With DFT-PBEsol, we obtain for Ba2RuBO6 (Fm-3m) (remark: not the ground state; doubtful; without LO-TO splitting) a highest phonon wavenumber at q = 0 (without LO–TO splitting) of 611 cm-1. With DFT-PBEsol, we obtain for ordered Sn<sub>0.125</sub>Si<sub>0.875</sub> (I-42m) a minimum optical phonon frequency ω<sub>min</sub> at the Γ point (imaginary modes negative) of 100.9 cm-1, a mean κ<sub>lat</sub> (T = 300 K) of 33.72 W/(m K), an in-plane (⊥ c) lattice thermal conductivity at 300 K of 35.75 W/(m K), a c-axis component of the lattice thermal conductivity tensor at 300 K of 29.66 W/(m K) and an isotropic average of the lattice thermal conductivity tensor at 300 K in the absence of isotopic disorder of 36.26 W/(m K). With DFT-r2SCAN, we obtain for Cu<sub>3</sub>FrS<sub>2</sub> (P-3m1) a calculated VBM–CBM gap of 1.81 eV. Calculations on Al<sub>2</sub>AgO<sub>3</sub>Br (Cm) (at the lattice parameters of AgAl<sub>2</sub>O<sub>3</sub>I) with HSE12 yield a calculated VBM–CBM gap of 2.58 eV. With DFT-r2SCAN, we obtain for CsNaS (R-3m) an average electron effective mass of 0.36 m_e. With N12, we obtain for RuMo<sub>2</sub>Ti (F-43m) (under 9 GPa pressure) a V/N of 14.3 A^3/atom. With HSEsol, we obtain for SnAuPd<sub>4</sub> (C2/m) (uniaxially strained by +1.5% along [001], zero transverse strain) a calculated VBM–CBM gap of 0.00 eV. With PET-OMat-S (machine-learned potential), we obtain for W3Mo3Pt2 (P-4m2) a V/N of 15.7 A^3/atom. Calculations on MgTe (R3m) with DFT-PBEsol yield a minimum optical phonon frequency ω<sub>min</sub> at the Γ point (imaginary modes negative) of 29.18 cm-1, a direction-averaged optical dielectric constant of 5.603, a direction-averaged n(0) of 2.367 and a birefringence n<sub>∥</sub> − n<sub>⊥</sub> relative to the optic axis of 0.013. With PET-MAD-S 1.6 (machine-learned potential), we obtain for NaIF (I4/mmm) a minimum optical phonon frequency ω<sub>min</sub> at the Γ point (imaginary modes negative) of -106.2 cm-1. With HSE12, we obtain for ordered Mg<sub>0.25</sub>Cd<sub>0.75</sub>O (P-43m) (-1.5% axial strain in the [110] direction) a V/N of 14.9 A^3/atom. With rSCAN, we obtain for ordered AlAs<sub>0.5</sub>Sb<sub>0.5</sub> (I-42d) (biaxially strained by +2.4% in the (001) plane, cell otherwise fixed) a calculated VBM–CBM gap of 1.47 eV.